Calculations on ZnBe2N2 (C2/m) with r2SCANh yield a volume of 8.2 Å³ per atom.